DFT results

PET-OMat-S (machine-learned potential) run on LiCo₃Fe₃Ge₄ in R3m finished: elastic modulus C44 = 52.72 GPa, ν_H = 0.284, polycrystalline longitudinal sound velocity = 5.472 km/s, transverse sound velocity v_t of the polycrystalline aggregate = 3.005 km/s, θ_D from elastic constants = 428.7 K
GFN1-xTB (tight binding) run on Ge₃Si in P4̄m2 finished: elastic modulus C44 = 43.62 GPa, ν_H = 0.285, empirical-model Hv = 5.513 GPa, polycrystalline longitudinal sound velocity = 5.309 km/s, transverse sound velocity v_t of the polycrystalline aggregate = 2.912 km/s, θ_D from elastic constants = 336.4 K
r²SCAN+rVV10 run on B2 RhAl in Pm3̄m finished: elastic modulus C44 = 125.5 GPa, ν_H = 0.287, polycrystalline longitudinal sound velocity = 6.657 km/s, transverse sound velocity v_t of the polycrystalline aggregate = 3.638 km/s, θ_D from elastic constants = 512.2 K
PET-OMat-S (machine-learned potential) run on Al₂NP in P3m1 finished: elastic modulus C44 = 53.99 GPa
PET-OMat-S (machine-learned potential) run on MnFeNi6 in P4/mmm finished: elastic modulus C44 = 133.7 GPa
MACE-MPA-0 (machine-learned potential) run on NiPb₃P₄ in I4̄2m finished: elastic modulus C44 = 6.85 GPa
PET-OMAD-S (machine-learned potential) run on B3NPAs in P3m1 finished: elastic modulus C44 = 128.1 GPa, ν_H = 0.239, empirical-model Hv = 16.89 GPa, polycrystalline longitudinal sound velocity = 8.947 km/s, transverse sound velocity v_t of the polycrystalline aggregate = 5.242 km/s, θ_D from elastic constants = 793.8 K
PET-OMat-S (machine-learned potential) run on HfWN₂ in P3m1 finished: elastic modulus C44 = 24.68 GPa, ν_H = 0.420, polycrystalline longitudinal sound velocity = 4.594 km/s, transverse sound velocity v_t of the polycrystalline aggregate = 1.703 km/s, θ_D from elastic constants = 242.0 K
EAM (force field) run on Fe₃PdPtNi in P3m1 finished: elastic modulus C44 = 55.84 GPa, ν_H = 0.358, polycrystalline longitudinal sound velocity = 4.865 km/s, transverse sound velocity v_t of the polycrystalline aggregate = 2.288 km/s, θ_D from elastic constants = 333.8 K
r2SCAN run on B1 HfN finished: elastic modulus C44 = 127.3 GPa, ν_H = 0.258, polycrystalline longitudinal sound velocity = 6.096 km/s, transverse sound velocity v_t of the polycrystalline aggregate = 3.484 km/s, θ_D from elastic constants = 510.9 K; vs experimental value: C44 = 150 GPa (rock salt), Poisson's ratio = 0.25 (cubic), Debye temperature = 421 K (B1, calorimetric, computed per mole of metal atoms, not per mole of all atoms, low-temperature specific heat)
PET-MAD-S 1.6 (machine-learned potential) run on InB₂AsSb₂ in I4̄m2 finished: elastic modulus C44 = 3.61 GPa
PET-OMAD-S (machine-learned potential) run on In₂AlP₃ in P3m1 finished: elastic modulus C44 = 28.94 GPa, ν_H = 0.296, empirical-model Hv = 5.003 GPa, polycrystalline longitudinal sound velocity = 5.293 km/s, transverse sound velocity v_t of the polycrystalline aggregate = 2.847 km/s, θ_D from elastic constants = 329.6 K